Calculated properties

Task: estimate the PBEsol result for Mg3PbS4 [R3m] (at 4.5 GPa).
Answer: a-axis lattice constant 3.928 Å, unit-cell edge length c 41.59 Å, density 3.661 g/cm^3, mean nearest-neighbour distance 2.430 Å, shortest bond length from Mg to its first coordination sphere 2.381 Å and maximum distance from Mg to its first-shell neighbors 2.417 Å

Task: estimate the PBE result for CoMo [Pm-3m] (on the lattice of WMo) (remark: doubtful).
Answer: mean magnitude of the group velocity on the Fermi surface 3.544 10⁵ m/s

Q: What does PBE give for Y2TaNbO8 [C222]?
A: The mean atomic volume is 15.0 Å^3/atom.

Q: What does LDA give for AlO6Sc2Y [R3]?
A: The calculated direct band gap is 4.561 eV.

Q: What does SevenNet-l3i5 (machine-learned potential) give for Bi2Se [P-3m1] (+2.4% biaxial strain in the (10-10) plane, other dimensions held)?
A: The E_strain is 8.165 meV per atom and the average in-plane stress (tensile positive) is 1.556 GPa.

Q: What does PET-MAD-S 1.6 (machine-learned potential) give for C7Ta4V3 [R-3m]?
A: The bulk modulus B_0 is 241 GPa.

Q: What does AM05 give for O9Sr3TiZr2 [Cmmm] (+2.25% shear strain between [010] and [100])?
A: The average electron effective mass is 0.66 mₑ.

Task: estimate the PBE result for LiBaP [P-62m].
Answer: average electron effective mass 0.38 mₑ